First-principles data

According to rev-vdW-DF2//r2SCAN+rVV10, the reaction O-H* + HfCp(OMe)3 → O-Hf(C5H5)(OMe)2* + MeOH (HfCp(OMe)3 = (cyclopentadienyl)trimethoxohafnium) at a full inhibitor layer of (dimethylamino)trimethylsilane (bound by SiMe3(NMe2) + H* → SiC3H9* + C2H7N; 2.5 per nm²) on amorphous HfO2 with 6.7 OH per nm² (1.19 nm² cell) (remark: not checked against measurements; one patch of a glass that a learned potential made) has an E_TS relative to the separated reactants of 0.49 eV, an activation energy from the adsorbed state of 1.22 eV, a ΔE‡ shift of the TS level by the inhibitor (inhibited − uninhibited, best site on each) of 1.98 eV, a ΔE, separated reactants → adsorbed products of 0.36 eV and a reaction energy including product desorption, relative to the separated reactants of 0.29 eV.
At the rev-vdW-DF2//r2SCAN+rVV10 level, the reaction Mo(CO)6 → Mo(CO)5* + CO* at a full inhibitor layer of 1,3-dimethylimidazol-2-ylidene (bound by IMe → C5H7N2* + ½ H2; 3.4 per nm²), less one molecule per cell, on bare TiN(100) (1.78 nm² cell) (remark: not checked against measurements; from a constrained structure, not a true saddle) shows an E_TS relative to the separated reactants of 0.15 eV, an activation energy from the adsorbed state of 0.89 eV and a ΔE‡ shift of the TS level by the inhibitor (inhibited − uninhibited, best site on each) of 0.72 eV.